DFT results

Task: estimate the DFT-r2SCAN result for La3TiAl8 (space group R3m, rhombohedral).
Answer: density of states at the Fermi energy 0.49 per eV per atom

Q: What does r2SCAN+rVV10 give for Nb2S (space group P4/nmm, tetragonal)?
A: The density of states at the Fermi energy is 0.68 per eV per atom.

Task: estimate the DFT-r2SCAN result for Y4CuZn2Ga (space group R-3m, rhombohedral).
Answer: density of states at the Fermi energy 0.77 per eV per atom

Task: estimate the DFT-r2SCAN result for ordered Hf0.5Zr0.5C (space group P4/mmm, tetragonal).
Answer: density of states at the Fermi energy 0.12 per eV per atom

Q: What does DFT-r2SCAN give for perovskite CaNiH3?
A: The density of states at the Fermi energy is 0.16 per eV per atom.

Task: estimate the DFT-r2SCAN result for TmCuAl (space group P-62m, hexagonal).
Answer: density of states at the Fermi energy 0.56 per eV per atom

Task: estimate the DFT-r2SCAN result for Ta5B2P (space group I4/mcm, tetragonal).
Answer: density of states at the Fermi energy 0.17 per eV per atom

Task: estimate the DFT-r2SCAN result for SrRh6P4 (space group P-6m2, hexagonal).
Answer: density of states at the Fermi energy 0.49 per eV per atom